DFT results

| Formula | Case | Theory | Remark | Result |
|---|---|---|---|---|
| amorphous In-Ga-Zn oxide (In:Ga:Zn = 1:2:1) | In atom (bonded to 6 O; 3.52 Å from the defect) at an O vacancy holding one H (charge -1; as H on metal; the missing O was bonded to 1 In, 2 Ga and 1 Zn; nearest metals Ga at 1.8 Å, In at 2.0 Å, In at 2.2 Å, Zn at 2.5 Å and In at 3.2 Å) | HSE06 on r2SCAN geometries | such values missed their lab check, which had only other elements; a learned potential made the glass; the structure isn't a minimum in HSE06; metals trap two of the electrons, and in HSE06 such forms are almost never as stable as charge +1 | C_Q(¹¹⁵In) -436 MHz |
| amorphous InGaZnO4 | In atom (bonded to 5 O; 3.95 Å from the defect) at interstitial H (charge +1; as a hydroxyl; nearest metals In at 2.4 Å, In at 2.6 Å, Ga at 2.9 Å, In at 3.0 Å and Ga at 3.1 Å) | HSE06 on r2SCAN geometries | such values missed their lab check, which had only other elements; a learned potential made the glass | C_Q(¹¹⁵In) -182 MHz |
| amorphous In-Ga-Zn-O (In:Ga:Zn = 4:1:1) | In atom (with a share of the trapped electrons; neighbours O at 2.12, 2.16, 2.21 and 2.24 Å; nearest metal Ga at 2.77 Å; 2.04 Å from the defect) at an O vacancy (charge 0; the missing O was bonded to 2 In, 1 Ga and 1 Zn; nearest metals Ga at 1.3 Å, In at 2.0 Å, In at 2.4 Å, Zn at 2.5 Å and In at 3.5 Å) | LAK on r2SCAN geometries | such values missed their lab check, which had only other elements; a learned potential made the glass | C_Q(¹¹⁵In) 329 MHz; asymmetry parameter η of the electric field gradient tensor 0.59 |
| amorphous In2O3 | In atom (bonded to 5 O and 1 H; to 6 O without the defect; 2.18 Å from the defect) at an O vacancy holding one H (charge +1; as H on metal; the missing O was bonded to 3 In; nearest metals In at 2.0 Å, In at 2.2 Å, In at 2.5 Å, In at 3.2 Å and In at 3.7 Å) | LAK on r2SCAN geometries | such values missed their lab check, which had only other elements; a learned potential made the glass | C_Q(¹¹⁵In) -175 MHz |
| a-In-Ga-O (cation ratio In:Ga = 3:1) | In atom (bonded to 5 O; 3.48 Å from the defect) at an O vacancy (charge +2; the missing O was bonded to 2 In and 1 Ga; nearest metals In at 2.5 Å, In at 2.6 Å, Ga at 2.9 Å, Ga at 3.1 Å and In at 3.5 Å) | HSE06 on r2SCAN geometries | such values missed their lab check, which had only other elements; a learned potential made the glass; the sign means little, as η is near 1 | C_Q(¹¹⁵In) -390 MHz |
| amorphous In-Ga-Zn-O (In:Ga:Zn = 3:1:2) | In atom (bonded to 6 O at 2.07 to 2.37 Å), quenched sample no. 1, free of defects | r2SCAN with semicore states | such values missed their lab check, which had only other elements; a learned potential made the glass | C_Q(¹¹⁵In) 232 MHz |
| amorphous In-Zn oxide (In:Zn = 1:2) | In atom (bonded to 6 O at 2.11 to 2.36 Å), defect-free, quenched sample 1 | HSE06 on r2SCAN geometries | such values missed their lab check, which had only other elements; a learned potential made the glass | C_Q(¹¹⁵In) 283 MHz |
| a-In-Ga-O (cation ratio In:Ga = 1:1) | In atom (with a share of the trapped electrons; neighbours O at 2.09, 2.11, 2.11 and 2.13 Å; nearest metal In at 2.83 Å; 2.08 Å from the defect) at an O vacancy holding one H (charge -1; as H on metal; the missing O was bonded to 2 In and 1 Ga; nearest metals In at 1.8 Å, In at 2.1 Å, Ga at 2.1 Å, In at 3.7 Å and Ga at 3.7 Å) | LAK on r2SCAN geometries | such values missed their lab check, which had only other elements; a learned potential made the glass; metals trap two of the electrons, and in HSE06 such forms are almost never as stable as charge +1 | C_Q(¹¹⁵In) 225 MHz; asymmetry parameter η of the electric field gradient tensor 0.50 |
| amorphous In-Ga-Zn-O (In:Ga:Zn = 1:3:6) | In atom (bonded to 5 O; 2.55 Å from the defect) at an O vacancy holding two H (charge +2; as one H on metal and a hydroxyl; the missing O was bonded to 1 In, 1 Ga and 1 Zn; nearest metals Ga at 2.1 Å, Zn at 2.5 Å, In at 2.7 Å, Zn at 3.3 Å and Ga at 3.5 Å) | r²SCAN | such values missed their lab check, which had only other elements; a learned potential made the glass | C_Q(¹¹⁵In) 231 MHz; asymmetry parameter η of the electric field gradient tensor 0.57 |
| amorphous In-Ga-Zn-O (In:Ga:Zn = 5:1:3) | In atom (bonded to 5 O at 2.04 to 2.16 Å), quenched sample no. 2, free of defects | r²SCAN | such values missed their lab check, which had only other elements; a learned potential made the glass | C_Q(¹¹⁵In) 128 MHz; asymmetry parameter η of the electric field gradient tensor 0.87 |
| amorphous In-Ga-Zn oxide (In:Ga:Zn = 2:3:1) | In atom (bonded to 5 O; to 6 O without the defect; 2.64 Å from the defect) at an O vacancy holding one H (charge +1; as H on metal; the missing O was bonded to 1 In, 2 Ga and 1 Zn; nearest metals Ga at 2.0 Å, Ga at 2.2 Å, Zn at 2.2 Å, In at 2.6 Å and Ga at 2.9 Å) | LAK on r2SCAN geometries | such values missed their lab check, which had only other elements; a learned potential made the glass; includes a lasting rearrangement of the glass | C_Q(¹¹⁵In) -164 MHz |
| amorphous In-Ga-Zn oxide (In:Ga:Zn = 2:1:1) | In atom (bonded to 6 O; 2.99 Å from the defect) at interstitial H (charge +1; as a hydroxyl; nearest metals In at 2.4 Å, In at 2.5 Å, Ga at 2.6 Å, In at 2.8 Å and In at 3.0 Å) | HSE06 on r2SCAN geometries | such values missed their lab check, which had only other elements; a learned potential made the glass | C_Q(¹¹⁵In) -186 MHz |